Calculated properties

crystal	symmetry	case	method	result
Ni2RhTe4	C2/m	-	PBEsol	mean distance from Rh to its 7 nearest neighbours 2.689 Å; mean distance from Ni to its 7 nearest neighbours 2.634 Å
NiAs-type BiRh	P6_3/mmc	(10-10) facet, 14.5 Å film	PBE	work function 4.3 eV
AlGaSc	Imma	-	PBE	density of states within about 0.4 eV of the Fermi level 0.503 states/eV per atom
GeSiO4	C2	N substituting for O (site 2 of 5), 4.17% N	PBE+D3(BJ)	calculated widest gap near the Fermi level 1.780 eV; calculated gap between filled and empty levels 1.172 eV